First-principles data

compound & system & functional & remark & result \\
\hline
amorphous In-Ga oxide (In:Ga = 2:1) & O atom (neighbours Ga at 1.89 Å (which has 4 O), Ga at 1.89 Å (4 O), In at 2.27 Å (5 O), In at 2.47 Å (6 O)), defect-free, quenched sample 1 & r²SCAN ΔSCF & not checked against measurements; a learned potential made the glass & O 1s BE shift vs. mean O BE of the defect-free film 1.03 eV \\
hydroxylated anatase TiO2(001), with 4.7 terminal OH per nm² & O atom (in C2F3O2; bonded to C; accepting an H bond from O) of the adsorbed product of the step OH* + CF3COOH → O2CCF3* + H2O, coverage 0.78 per nm² & PBEsol ΔSCF on r²SCAN+rVV10 geometries & not checked against measurements; the real surface's full reconstruction is left out; the product may have lower forms & ΔE$_B$(O 1s) relative to C-bonded O in CF$_3$COOH gas -1.87 eV \\